{"compound": "interstitial O near the SiO2/Si(001) interface under 1.5% biaxial compressive strain", "system": "0.1 Å into the Si from interface 1, bonded to 2 Si at charge 0, bonded to 2 Si at charge -2", "method": "r²SCAN", "remark": "one site in one model; its rebonding leaves an atom further out short of a bond; the same calculation in HSE06 missed its lab check", "effective correlation energy U (charge -1) [eV]": -2.56}
{"compound": "H_i close to the Ge(001)–Al2O3 boundary", "system": "0.2 Å into the Ge from interface 1, the upper (001) face of Ge against Al2O3, bonded to 1 O at charge +1, bonded to 1 Ge at charge -1", "method": "TASK", "remark": "one site in one model; not converged with the cell's size; its depth differs with its charge; the same calculation in HSE06 missed its lab check", "effective correlation energy U (charge 0) [eV]": -1.40}
{"compound": "N_O near the a-SiO2/a-InGaZnO4 interface", "system": "3.0 Å into the amorphous InGaZnO4 from interface 1, at a site bonded to 1 Ga + 1 In + 2 Zn", "method": "HSE06", "remark": "one site in one model; includes a wider rearrangement of the stack; not converged with the cell's size; an unsure charge correction; its depth differs with its charge; this method missed its lab check", "effective correlation energy U (charge +4) [eV]": -0.60, "effective correlation energy U (charge +3) [eV]": -0.05, "effective correlation energy U (charge +2) [eV]": -1.34}
{"compound": "interstitial O near the interface of amorphous ZrO2 on amorphous Al2O3", "system": "5.3 Å into the amorphous ZrO2 from interface 1, bonded to 3 Zr at charge +2, bonded to 3 Zr at charge -2", "method": "HISS", "remark": "one site in one model; the defect moves or rebonds away from this site; not converged with the cell's size; its depth differs with its charge; the same calculation in HSE06 missed its lab check", "effective correlation energy U (charge +1) [eV]": -0.45}